r2SCAN gives MgTiGa$_{2}$B$_{3}$ (magnesium titanium gallium boride) in R$\bar{3}$m a ρ of 4.84 g cm⁻³, a cohesive energy of 4.86 eV atom⁻¹ and an electronic density of states at the Fermi level N(E$_{F}$) of 0.225 per eV per atom. r2SCAN predicts that KBa$_{3}$Pb$_{3}$Cl$_{13}$ (potassium barium lead chloride) in R3 has a ρ of 3.87 g cm⁻³, a ΔE vs. competing phases of 54 meV per atom and a cohesive energy of 3.75 eV atom⁻¹. r2SCAN gives Ca$_{4}$GaGe (calcium gallium germanide) in P4/mmm a ρ of 2.64 g cm⁻³, a ΔE vs. competing phases of 76 meV per atom, a cohesive energy of 3.00 eV atom⁻¹ and an electronic density of states at the Fermi level N(E$_{F}$) of 0.45 per eV per atom. r2SCAN gives ZnGaAlO$_{4}$ (zinc gallium aluminum oxide) in Imma a ρ of 5.43 g cm⁻³, a ΔE vs. competing phases of 8 meV per atom and a cohesive energy of 5.20 eV atom⁻¹. r2SCAN gives MoAlSi (molybdenum aluminum silicide) in Fdd2 a ρ of 5.90 g cm⁻³, a ΔE vs. competing phases of 20 meV per atom, a cohesive energy of 5.03 eV atom⁻¹ and an electronic density of states at the Fermi level N(E$_{F}$) of 0.33 per eV per atom. r2SCAN gives TaMoN2 in P3m1 a ρ of 12.13 g cm⁻³, a ΔE vs. competing phases of 48 meV per atom, a cohesive energy of 6.70 eV atom⁻¹ and an electronic density of states at the Fermi level N(E$_{F}$) of 0.29 per eV per atom. r2SCAN+rVV10 predicts that Ba$_{2}$La$_{2}$GeS$_{3}$ in Pmma has a ρ of 4.96 g cm⁻³, a ΔE vs. competing phases of 54 meV per atom, a cohesive energy of 5.32 eV atom⁻¹ and an electronic density of states at the Fermi level N(E$_{F}$) of 0.12 per eV per atom. r2SCAN gives ScTi$_{3}$Sn$_{7}$SbO$_{16}$ in P1 a ρ of 5.30 g cm⁻³ and a cohesive energy of 5.39 eV atom⁻¹. r2SCAN predicts that Na2Mg2Hf4AgCdB10 in P3m1 has a ρ of 7.22 g cm⁻³, a ΔE vs. competing phases of 56 meV per atom, a cohesive energy of 5.49 eV atom⁻¹ and an electronic density of states at the Fermi level N(E$_{F}$) of 0.14 per eV per atom. r2SCAN predicts that K$_{2}$Cu$_{2}$SnO$_{4}$ (potassium copper tin oxide) in C2/c has a ρ of 3.63 g cm⁻³ and a cohesive energy of 3.96 eV atom⁻¹. r2SCAN+D4 predicts that GeTe2 in P3m1 has a ρ of 6.10 g cm⁻³ and a ΔE vs. competing phases of 45 meV per atom. r2SCAN gives Cs$_{2}$Na$_{2}$SnSi$_{11}$As$_{8}$P$_{4}$ in Pm a ρ of 3.15 g cm⁻³, a ΔE vs. competing phases of 27 meV per atom and a cohesive energy of 3.68 eV atom⁻¹.